DFT results

formula	space group	method	Debye temperature (elastic) [K]
NiCuAl2	P4/mmm	r²SCAN	515.5
CsSnAs	P6$_3$mc, hexagonal	PBEsol+D3(BJ)	187.8
Mg$_2$HgSSe$_2$	I$\bar{4}$m2, tetragonal	GGA-PBEsol	204.1
ScS	P6$_3$/mmc, hexagonal	r²SCAN	548.7
TiW$_2$	I4/mmm, tetragonal	GGA-PBEsol	281.6
ZrNbSi	P3m1	r²SCAN	328.1
calcite-type ScBO$_3$	R$\bar{3}$c, rhombohedral	GGA-PBEsol	746.4
ZnInGaSe4	I-4	PET-OMAD-S (machine-learned potential)	226.8